Calculated properties

Au3Cu2Ge [Cmmm] was studied in PBEsol, where its softest optical mode frequency at q = 0 (negative if unstable) equals -27.77 1/cm.